When the band of the antisymmetric Mo-F stretch of F bonded to Mo and Ru (one mode per cell) at the reacting site after the step MoF6 → MoF5* + F* on clean (0001) surface of ruthenium (1.0 nm² cell) is calculated with rev-vdW-DF2 (remark: not checked against measurements; the product may have lower forms), the infrared intensity (per cell, field normal to the surface) is 0.0 km/mol.
When the band of the symmetric N-H stretch of hydrogen-bonded NH2 bonded to two Si (one mode per cell) at the reacting site after the step N-MoF5* + NH3 → N-MoF4(NH2)* + HF (earlier: MoF6 binds at N-H and loses F as HF; one surface proton had also moved) on (0001) surface of β-Si3N4 bearing 6.0 NH2 and 6.0 NH per square nanometer (1.5 nm² cell) is calculated with r2SCAN+rVV10 (remark: not checked against measurements; the product may have lower forms), the infrared intensity (per cell, field normal to the surface) is 59 km/mol.
We ran GGA-PBEsol on the band of the Mo-O stretch of O bonded to Al and Mo (one mode per cell) at the reacting site before the step O-H* + O-MoF5* → (O)2MoF4* + HF (earlier: MoF6 binds at O-H and loses F as HF) on hydroxylated α-Al2O3(0001) with a bridging OH density of 15.3 nm⁻² (1.4 nm² cell) (remark: not checked against measurements; rough, from few k-points) and found that its infrared intensity (per cell, summed over both in-plane directions) is 20 km/mol.
We ran GGA-PBEsol on the band of the antisymmetric deformation of SiH3 bonded to O (2 modes per cell) at the reacting site before the step O-SiH3* + H2O → O-SiH2(OH)* + H2 (earlier: SiH3(NiPr2) binds at O-H and loses NiPr2 as HNiPr2) on low-cristobalite SiO2(101) (single-silanol coverage: 4.9 nm⁻²) (1.6 nm² cell) (remark: not checked against measurements) and found that its infrared intensity (per cell, field normal to the surface) is 67 km/mol.
We ran rev-vdW-DF2 on the band of the rock of CH3 bonded to Si (the highest in wavenumber of 3 such; 3 modes per cell) at the reacting site after the step Si-H* + SiMe3(NMe2) → Si-SiMe3* + HNMe2 on hydrogen-covered (100) face of Si0.5Ge0.5 (2×1 phase, one H bound to each dimer atom) (1.2 nm² cell) (remark: not checked against measurements; one random arrangement of the alloy; the product may have lower forms) and found that its infrared intensity (per cell, field normal to the surface) is 67 km/mol.
When the band of the bend of OH bonded to Si (mixed with the motion of the slab's own bonds; 2 modes per cell) at the reacting site before the step O-H* + Hf(NEtMe)4 → O-Hf(NEtMe)3* + HNEtMe on OH/H-terminated Si(100)-(2×1) (one of each per dimer, all OH on the same side of the dimer row) (1.2 nm² cell) is calculated with rev-vdW-DF2 (remark: not checked against measurements), the infrared intensity (per cell, field normal to the surface) is 38 km/mol.
When the band of the antisymmetric deformation of CH3 bonded to Si (4 modes per cell) at the reacting site after the step O-H* + SiMe2(NMe2)2 → O-SiMe2(NMe2)* + HNMe2 on hydroxylated (-111) surface of monoclinic HfO2 with 2.3 terminal OH/nm² and 2.3 bridging OH/nm² (1.3 nm² cell) is calculated with GGA-PBEsol (remark: not checked against measurements; the product may have lower forms), the infrared intensity (per cell, field normal to the surface) is 2.3 km/mol.
We ran rev-vdW-DF2 on the band of the wag of NH2 bonded to Al (3 modes per cell) at the reacting site after the step N-H* + MoO2Cl2 → N-MoO2Cl* + HCl on AlN(10-10), with one NH2 on each top Al and one H on each top N (0.9 nm² cell) (remark: not checked against measurements; the product may have lower forms; less sure, as it couples to atoms that were held) and found that its infrared intensity (per cell, field normal to the surface) is 11 km/mol.